Simulation summary

At the r²SCAN level, monoclinic Ru2Rh (Cm, monoclinic) shows a reflectance trough wavelength of 700 nm and a dip reflectance of 71 %.

At the r²SCAN level, tetragonal Y2Pt4CuAl3 (P-4m2, tetragonal) shows a reflectivity at 450 nm of 46 %, a reflectivity at 550 nm of 54 %, a reflectivity at 633 nm of 63 % and a reflectivity at 650 nm of 64 %.

At the r2SCAN+U level, monoclinic LiTl2Cr3F12 (C2, monoclinic) shows an electron density-of-states effective mass of 8.5 m_0, an effective density of states for electrons at T = 300 K of 6.2e+20 cm⁻³, a separation between the lowest conduction band and the next one of the same spin of 0.15 eV, a m_h of 43 m_0, a m*_DOS,h of 17 m_0 and an effective density of states in the valence band at 300 K of 1.7e+21 cm⁻³.

According to r²SCAN, trigonal Sc3Cu8Ag (P3m1, trigonal) has a 3d orbital population per Sc atom (occupied states) of 1.9, an occupied Sc 3d band centre relative to E_F of -2.15 eV, a 3d orbital population per Cu atom (occupied states) of 9.7, an occupied Cu 3d band centre relative to E_F of -3.27 eV, a 4d orbital population per Ag atom (occupied states) of 9.8 and an occupied Ag 4d band centre relative to E_F of -5.23 eV.

According to HSE06, monoclinic CuPtS4 (C2/c, monoclinic) has a calculated band gap of 0.76 eV.

According to r²SCAN, Ti2Cr3Si (R-3m) has a first-neighbor distance r(Cr–Cr) of 2.37 Å, a Cr–Si nearest-neighbor distance of 2.45 Å and a Ti–Si nearest-neighbor distance of 2.79 Å.

At the r²SCAN level, La4SnSi3 (Cm) shows a 5d orbital population per La atom (occupied states) of 2.2, an occupied La 5d band centre relative to E_F of -1.88 eV, a 4f orbital population per La atom (occupied states) of 0.1, an occupied La 4f band centre relative to E_F of -1.50 eV, a 5s orbital population per Sn atom (occupied states) of 1.3 and an occupied Sn 5s band centre relative to E_F of -7.45 eV.

At the r²SCAN level, hexagonal HfPd2Zn3 (P6/mmm, hexagonal) shows an incompressibility of 149 GPa.

According to r²SCAN, orthorhombic Zr3Mn6P5 (Pmmn, orthorhombic) has a 4d orbital population per Zr atom (occupied states) of 3.2, an occupied Zr 4d band centre relative to E_F of -2.80 eV, a 3d orbital population per Mn atom (occupied states) of 5.9, an occupied Mn 3d band centre relative to E_F of -2.45 eV, a 3p orbital population per P atom (occupied states) of 3.8 and an occupied P 3p band centre relative to E_F of -4.79 eV.

At the r2SCAN+rVV10 level, LaMgBi2 (P4/nmm) shows a 5d orbital population per La atom (occupied states) of 2.3, a 4f orbital population per La atom (occupied states) of 0.2, an occupied La 4f band centre relative to E_F of -1.78 eV, a 6s orbital population per Bi atom (occupied states) of 1.7, an occupied Bi 6s band centre relative to E_F of -11.32 eV and a 6p orbital population per Bi atom (occupied states) of 3.7.

According to r²SCAN, hexagonal Ca3Mg2Au3 (P63/mcm, hexagonal) has an average Bader volume of Ca of 15.6 Å^3, an average Bader volume of Mg of 8.0 Å^3 and an average Bader volume of Au of 42.8 Å^3.

According to r²SCAN, hexagonal SrCuZn (P-6m2, hexagonal) has a ħω_p of 5.78 eV, a Fermi velocity v_F (rms) of 7.56 ×10⁵ m/s, an interconnect figure of merit ρλ of 12.3 ×10⁻¹⁶ Ω m², a smallest intraband plasma frequency of 4.71 eV, a Drude plasma energy (maximum over directions) of 6.25 eV and a product of resistivity and electron mean free path along the most favourable axis of 10.8 ×10⁻¹⁶ Ω m².

According to r²SCAN, HfMoAl6 (P4/mmm) has a formation energy from the elements of -0.38 eV per atom.

According to HSE06, PbUF6 (Fm-3m) has a calculated direct band gap of 3.61 eV.

According to r²SCAN, tetragonal CaFe4Al8 (I4/mmm, tetragonal) has an average net Bader charge per Ca atom of 1.28 e, an average net Bader charge per Fe atom of -1.76 e and an average net Bader charge per Al atom of 0.72 e.

According to r2SCAN+rVV10, rhombohedral Ba4La3YTe8 (R-3m, rhombohedral) has a calculated band gap of 0.00 eV.